First-principles data

Task: estimate the HSE06 with spin-orbit coupling where it matters, at 300 K result for BaAg$_2$SiS$_4$ (I$\bar{4}$2m, no. 121).
Answer: electron density-of-states effective mass (HSE06) 0.26 m0

Q: What does HSE06 with spin-orbit coupling where it matters, at 300 K give for Ag2CdGeTe4 (I-4)?
A: The electron density-of-states effective mass (HSE06) is 0.08 m0.